Crystal, Space group, System, experimental value, Method, Result
SnGe2Si3N8, Pm, "+2% [001] uniaxial strain, lateral dimensions fixed", -, PET-OMat-S (machine-learned potential), "energy relative to the unstrained cell 4.323 meV/atom; uniaxial stress, positive in tension 5.587 GPa"
SnGeSi2N4, I-4, -, -, GGA-PBE, density of states within about 0.2 eV of the Fermi level 0.119 states/eV per atom
Mo3Sb2, R-3m, at p = 3 GPa, -, r2SCAN meta-GGA, density of states within about 0.2 eV of the Fermi level 0.658 states/eV per atom
ordered Hf0.5Zr0.5O2, P-4m2, biaxially strained by -0.75% in the (001) plane, -, HSE06@PBE, computed band gap 6.32 eV
ordered Ga0.5Al0.5N, P3m1, biaxially strained by -0.8% in the (0001) plane, -, HSE06@PBE, computed smallest direct gap 3.967 eV
ordered In0.5Al1.5O3, R3, biaxially strained by +0.8% in the (0001) plane, -, HSE06@PBE, computed smallest direct gap 5.397 eV
ordered Cd0.5Zn0.5S, P-4m2, -, -, GGA-PBEsol, volume 21.8 Å³/atom
cubic KTaO3, -, -, "density 7.013 g/cm³ (perovskite type, X-ray cell volume), a = 3.98 Å (cubic)", DFT-LDA, density 7.156 g/cm³; mean distance to the nearest neighbour 2.145 Å; lattice constant a 3.962 Å; mean distance from the K site to its 3 nearest neighbours 2.802 Å
Hf4AlN3, P6_3/mmc, -, -, SevenNet-l3i5 (machine-learned potential), formation energy -1.46 eV/atom
ordered Sc0.5Al0.5N, C2/m, -, -, GGA-PBEsol, volume 9.8 Å³/atom
WGe2SiO8, Imm2, at 4 GPa, -, r2SCAN meta-GGA, volume 9.4 Å³/atom
HfZrW2P4, Pmm2, biaxially strained by -0.75% in the (010) plane, -, GGA-PBE, "energy relative to the unstrained cell 1.738 meV/atom; mean in-plane stress, positive in tension -2.291 GPa"
La2Ti2O7, Fd-3m, in the La2Hf2O7 lattice, "unstrained La2Ti2O7 (monoclinic perovskite, P21): band gap 3.8 eV", GGA-PBE, computed band gap 2.58 eV
SrCl2, P42/mnm, on the lattice of CaCl2, unstrained SrCl2 (Fm-3m): band gap 7.5 eV, GGA-PBE, computed smallest direct gap 5.766 eV
MoV3S8, C2/m, -, -, DFT-LDA, density of states within about 0.4 eV of the Fermi level 0.749 states/eV per atom
cubic RbZnF3, -, biaxially strained by -1% in the (110) plane, -, GW (G₀W₀@LDA), computed smallest direct gap 8.875 eV